Computed values

With r2SCAN+rVV10, we obtain for P21/c ZrO<sub>2</sub> with 6.25% of the cations replaced by Sr, charge-balanced by O vacancies at 3.12% site concentration (stress-free, Zr<sub>30</sub>Sr<sub>2</sub>O<sub>62</sub> SQS supercell, one configuration) (remark: not checked against measurements) a direction-averaged optical permittivity of 4.75.
Calculations on tetragonal (P42/nmc) HfO2 with Gd on 6.25% of the cation sites and compensating vacancies on 1.56% of the O sites (clamped to the polar phase's (111) plane at +1% biaxial strain, in its own lowest orientation, one quasi-random Hf30Gd2O63 cell) with LDA (remark: not checked against measurements; the tetragonal cell is distorted, and is tetragonal only on average) yield a direction-averaged optical permittivity of 5.11.
With HSE, we obtain for Eu-doped polar orthorhombic Hf<sub>0.5</sub>Zr<sub>0.5</sub>O<sub>2</sub> (Pca2₁) with Eu on 6.25% of cation sites and charge-compensating vacancies on 1.56% of O sites (stress-free, Hf<sub>15</sub>Zr<sub>15</sub>Eu<sub>2</sub>O<sub>63</sub> SQS supercell, one configuration) (remark: not checked against measurements) a direction-averaged optical permittivity of 4.50.
With GGA-PBEsol, we obtain for HfO<sub>2</sub>, tetragonal, S.G. P42/nmc, N on 9.38% of anion sites, compensating O vacancies on 4.69% of O sites (fully relaxed Hf<sub>32</sub>O<sub>55</sub>N<sub>6</sub> supercell) (remark: not checked against measurements; the tetragonal cell is distorted, and is tetragonal only on average; the cell is held, and may deform if free; the atoms moved further after the cell was relaxed, which leaves some stress) a direction-averaged optical permittivity of 5.47.
With r2SCAN+rVV10, we obtain for monoclinic (P21/c) HfO2 with Er on 6.25% of the cation sites and compensating vacancies on 1.56% of the O sites (stress-free, one quasi-random Hf30Er2O63 cell) (remark: not checked against measurements) a direction-averaged optical permittivity of 4.51.
Calculations on P21/c Hf<sub>0.5</sub>Zr<sub>0.5</sub>O<sub>2</sub> with 12.5% of the cations replaced by Gd, charge-balanced by O vacancies at 3.12% site concentration (stress-free, Hf<sub>14</sub>Zr<sub>14</sub>Gd<sub>4</sub>O<sub>62</sub> SQS supercell, one configuration) with r2SCAN+rVV10 (remark: not checked against measurements) yield a direction-averaged optical permittivity of 4.62.
Calculations on tetragonal P42/nmc ZrO<sub>2</sub> with Gd substituting 12.5% of the cation sites and charge-compensating vacancies on 3.12% of the O sites (stress-free, Zr<sub>28</sub>Gd<sub>4</sub>O<sub>62</sub> SQS supercell, one configuration) with LDA (remark: not checked against measurements; the cell is held, and may deform if free) yield a direction-averaged optical permittivity of 5.43.
Calculations on Pca2_1 Hf<sub>0.5</sub>Zr<sub>0.5</sub>O<sub>2</sub>:(Gd,Sc) with 3.12% Gd and 3.12% Sc on the cation sublattice and 1.56% charge-compensating V_O on the O sublattice (stress-free, Hf<sub>15</sub>Zr<sub>15</sub>GdScO<sub>63</sub> SQS supercell, one configuration) with GGA-PBEsol (remark: not checked against measurements) yield a direction-averaged optical permittivity of 5.28.